[transition-state theory on ωB97M-V//r2SCAN+rVV10] OH-terminated amorphous Al₂O₃ (7.2 OH nm⁻²), tricarbonyl(2,3-dimethylbutadiene)ruthenium adsorbed, in-plane cell area 1.11 nm² (remark: not checked against measurements; one patch of a glass that a learned potential made; the slab has a lower form): Arrhenius activation energy of molecular desorption (250 °C) = 0.89 eV, log10 of the rate constant of molecular desorption in s⁻¹ (150 °C) = 7.5, log10 of the rate constant of molecular desorption in s⁻¹ (250 °C) = 9.6, log10 of the rate constant of molecular desorption in s⁻¹ (350 °C) = 10.9, log10 of the rate constant of molecular desorption in s⁻¹ (450 °C) = 11.9